Simulation summary

crystal; space group; system; functional; remark; result
Mo; Im-3m; O-O pair (interstitial O), 108-site supercell, 3.87 Å apart, sharing 1 host neighbour, one O beside 4 Mo, one O beside 5 Mo; PBEsol on rescaled r2SCAN geometries; "not checked against measurements; the interaction reaches far, so further shells and periodic images may matter"; pair binding energy (positive when binding is favorable) 0.386 eV
amorphous multicomponent oxide with In, Ga and Zn cations in a mole ratio of 2:3:1; -; "O atom (bonded to 2 Ga and 2 Zn; 3.15 Å from the defect) at interstitial H (charge -1; as a hydroxyl; nearest metals In at 2.6 Å, Ga at 2.6 Å, In at 2.7 Å, Ga at 2.8 Å and In at 2.8 Å)"; r2SCAN; "not checked against measurements; a learned potential made the glass; metals trap two of the electrons, and in HSE06 such forms are almost never as stable as charge +1; includes a lasting rearrangement of the glass; without the cell's charged background, about 0.2 eV higher per unit of positive charge; with the core hole its sign may differ"; "initial-state chemical shift of the O 1s binding energy from its mean in the defect-free film 0.34 eV; ΔEB(O 1s, initial state) with respect to the same site in the defect-free cell -0.32 eV"
GaF3(01-12) at its sixfold site; -; reaction Ga* + 3 F* + 2 C2H6(g) → Ga vacancy + GaF(C2H5)2(g) + 2 HF(g) at a top Ga atom (originally bonded to 6 F), 2.01 nm² cell; rev-vdW-DF2//r2SCAN+rVV10; r2SCAN+rVV10 missed its lab check on which materials etch; energy change of the overall reaction per etched atom 5.21 eV
OCH3-terminated α-cristobalite SiO2(101) (4.9 OCH3/nm²); -; "O atom (in HO2; bonded to H and O; donating an H bond to O) of reacted O2 (turned into HO2 (with H from the slab, on C)), coverage 0.61 per nm²"; PBEsol ΔSCF on r2SCAN+rVV10 geometries; "its lab check passed, but had no case like this; other products may be lower; less sure, as electrons probably drifted into a level that the hole pulls down"; "O 1s core-level binding energy (CLBE, from the surface's pre-adsorption vacuum level, aligned to one measured peak) 538.16 eV; O 1s binding energy shift relative to the substrate peak 1.30 eV"
formation of AsH3 and AlF(OH)2(H2O) from HF and Al(OH)2(AsH2)(H2O) in aqueous solution; -; undissociated molecules at 1 mol/L in pure water, no explicit solvent; ωB97M-V/C-PCM//B3LYP-D4; checked against only a few measurements; G(products) − G(reactants) at 25 °C -138.8 kJ/mol
MgO; Fm-3m; F–Na defect pair (F_O–Na_Mg), charge 0, atom: Na with 5 O at 2.19 to 2.21 Å and 1 F at 2.22 Å, part of the defect; PBEsol ΔSCF on r2SCAN geometries; such values missed their lab check, which had only other elements; Na 1s XPS chemical shift vs. Na on the Mg site (q = -1) 0.83 eV
galena (PbS); Fm-3m; Er on Pb's site; r2SCAN+rVV10; -; Bader charge of the Er atom in charge state +1 1.96 e
the reaction CH3N(CH2)CH3* → CH3N(CH2)CH2* + H* on Al/Cu-terminated η2-CuAl(001) (axes b < c < a); -; -; optB88-vdW//rev-vdW-DF2; the same calculation in rev-vdW-DF2 missed its lab check; barrier height from the adsorbed reactant to the transition state 1.49 eV
an extra Ag atom in amorphous silicon oxycarbide with 9% C and no H; -; charge -1, mean over cells' lowest sites; r2SCAN; "this method missed its lab check; the glass is a bond-switching model"; NN distance around Ag 2.29 Å
NTa2; P-3m1; free-standing 1.24 nm thick (10-10) film, 14 atomic layers, both faces Ta-terminated and cut 0.89 Å above the next Ta layer; r2SCAN; magnetic here, unlike the bulk, perhaps spuriously; "separation of atomic planes 1 and 2 from the top after relaxation 0.791 Å; separation of atomic planes 2 and 3 from the top after relaxation 0.852 Å; separation of atomic planes 3 and 4 from the top after relaxation 0.899 Å"
Hf0.25Zr0.75O2 (polar orthorhombic Pca2₁) doped with Gd on 6.25% of the cation sublattice and charge-balanced by vacancies on 1.56% of O sites; -; stress-free, one quasi-random Zr23Hf7Gd2O63 cell; PBEsol; -; "mean static k value at fixed strain 25.6; long-axis (a) static dielectric constant, strain-clamped 22.0; static dielectric constant along b at fixed strain 27.3; clamped static relative permittivity along the polar axis c 27.4"
GaP (F-43m) with 6.25% of the P atoms replaced by Si (1.5×10²¹ cm⁻³); -; periodic array of neutral dopants, at the undoped r2SCAN lattice, no spin-orbit coupling; LAK on r2SCAN geometries; the same calculation in HSE06 missed its lab check; calculated ΔEg on doping (host-like band edges) -0.205 eV